transition-state theory on rev-vdW-DF2//r²SCAN+rVV10 predicts that the reaction [C5H7O2]* + HfCp2Me2 → Me* + [C5H7O2]Hf(C5H5)2Me* (HfCp2Me2 = bis(cyclopentadienyl)dimethylhafnium) at a full inhibitor layer of acetylacetone (enol) (bound by Hacac + OH* → C5H7O2* + H2O; 3.3 per nm²), less one molecule per cell, on amorphous HfO2 surface bearing 6.7 OH groups per nm² (at a gas pressure of 10 Pa, in a 1.19 nm² simulation cell) (remark: not checked against measurements; a product has no bond to the surface, and might desorb; an unconfirmed saddle; one patch of a glass that a learned potential made; the product can fall back, so it assumes a further step that takes 1 s; with estimated vibrations) has a log10 of the net turnover frequency in s⁻¹ at 150 °C, neglecting competing reactions of -17.6, a log10 of the net turnover frequency in s⁻¹ at 250 °C, neglecting competing reactions of -17.3 and a log10 of the net turnover frequency in s⁻¹ at 350 °C, neglecting competing reactions of -17.0. ωB97M-V//ωB97X-D3(BJ) gives the reaction Os(OH)3(g) + e⁻ → Os(OH)2⁻(g) + OH(g) (remark: not checked against measurements) a thermochemical onset at 0 K of 1.94 eV. HSE06 on r²SCAN geometries gives H interstitial at the C-core Lomer dislocation in cubic CSi (F-43m, #216) (Burgers vector 1/2⟨110⟩, line along ⟨110⟩, glide plane (001), core structure: 5/7 ring, one defect per 12.3 Å of line) (remark: not checked against measurements; the crystal between the cell's cores is strongly sheared) an equilibrium charge state q at the dislocation core for EF = E_VBM + Eg/2 of 1 e, a most stable charge state in the bulk with the Fermi level at mid-gap of 1 e, an ε(+1/0) − E_VBM,bulk at the core of 1.65 eV, an ε(0/-1) − E_VBM,bulk at the core of 2.03 eV and a +1/-1 charge-state transition energy in the bulk crystal, away from the dislocation, referenced to the bulk valence band edge of 1.75 eV. transition-state theory on r²SCAN+rVV10 predicts that one NH3 molecule in amorphous sp²-bonded BN (at one cell's bottleneck, in a ring of 8 B and 8 N atoms, centred 1.71 Å from the nearest atom of the undisturbed glass, closest contact H to B 1.95 Å) (remark: not checked against measurements; the glass is a bond-switching model; for the intact gas, which may also react with the glass; a lower path may be missing; uncertain by an order of magnitude or more; a real film may be far more permeable) has a log10 permeability coefficient (mol m⁻¹ s⁻¹ Pa⁻¹) for that cell at 200 °C, dilute gas of -42.8 and a log10 permeability coefficient (mol m⁻¹ s⁻¹ Pa⁻¹) for that cell at 400 °C, dilute gas of -34.8. ωB97M-V/SMD//B3LYP-D4 with 12 explicit outer waters and a learned potential's vibrations predicts that the aqueous conversion of [Co(OH)2(H2O)4] (octahedral, quartet) to [Co(OH)2(H2O)3] (trigonal bipyramidal, quartet) (balanced with H2O(l)) (remark: not checked against measurements; unsure by about 10 kJ/mol) has a ΔG⦵ at 25 °C of 1.0 kJ mol⁻¹. HSE06 on r²SCAN+rVV10 geometries gives a theta-Al2O3 (100) slab model (space group C2/m, 8 cation layers, no substrate) (pristine surface, indexed using lattice parameters 11.8, 2.9 and 5.6 Å) (remark: not checked against measurements) a surface energy σ (mean of both faces) of 0.68 J/m2, an energy relative to the bulk α (corundum, R-3c) phase of 130.6 meV per cation, an energy of the crystal that it was cut from relative to the bulk α (corundum, R-3c) phase of 44.9 meV per cation and an absolute vacuum-level difference between the two surfaces of 0.00 eV. HSE06 on r²SCAN geometries gives an O atom (bonded to 1 In and 2 Zn; 2.99 Å from the defect) at an O vacancy holding one H (charge +1; as H on metal; the missing O was bonded to 2 Ga and 2 Zn; nearest metals Zn at 1.7 Å, Ga at 1.7 Å, Ga at 2.3 Å, Zn at 2.6 Å and Zn at 3.6 Å) in amorphous InGaZnO4 (remark: such values missed their lab check; a learned potential made the glass) an oxygen-17 quadrupolar coupling C_Q of 4.88 MHz. PBE0-D3(BJ) gives gaseous VHCl3 a molecular dipole moment of 0.69 D, an E_HOMO of -8.00 eV, a theoretical E_gap (HOMO-LUMO) of 3.69 eV, a zero-point vibrational energy of 27.1 kJ mol⁻¹, an absolute entropy at 298 K (standard state) of 352 J/(mol K) and a harmonic wavenumber of the strongest infrared band of 506 cm⁻¹.